DFT results

A vacant O lattice site in rhombohedral ZnInGaO4 (indium gallium zinc oxide) [R3m] (ordered structure, O site coordinated by 1 Zn and 3 In, neutral charge state, defect concentration 1×10²⁰ cm⁻³, directionally averaged) was studied in HSE06 (partly with r²SCAN force constants) + T-matrix and Boltzmann transport (remark: the same calculation in r2SCAN missed its lab check; the real, disordered material conducts heat much less well; probably a little high, from the phonon mesh; a lower structure may have been missed; this charge state may not be the stable one), where its reduction of the lattice thermal conductivity at 300 K equals 30 % and its added thermal resistivity at 300 K equals 17 m K/kW.

The etch step (*O)3Si(OH) + HF(g) → (*O)3SiF + H2O(g) (HF replacing OH, with a neighbouring group of the surface as the proton's relay) on a-SiO2, surface OH number density = 4.1 per nm² (Si site with initial Si–O bond lengths of 1.59, 1.61, 1.64 and 1.65 Å, cell area 1.45 nm²) was studied in transition-state theory on HSE06-D3(BJ)//r²SCAN+rVV10 (remark: r2SCAN+rVV10 missed its lab check on barriers; one patch of a glass that a learned potential made; one site of one small amorphous model; the surface is metastable, as it has a lower form), where its log10 of the rate of crossing the barrier in s⁻¹ (from the gas at 1 Torr, per free site, 250 °C) equals 0.7, its log10 of the rate of crossing the barrier in s⁻¹ (from the gas at 1 Torr, per free site, 600 °C) equals 1.1, its log10 of the rate constant of crossing the barrier in s⁻¹ (from the adsorbed state, 25 °C) equals -2.3, its log10 of the rate constant of crossing the barrier in s⁻¹ (from the adsorbed state, 250 °C) equals 3.6 and its log10 of the rate constant of crossing the barrier in s⁻¹ (from the adsorbed state, 600 °C) equals 6.7.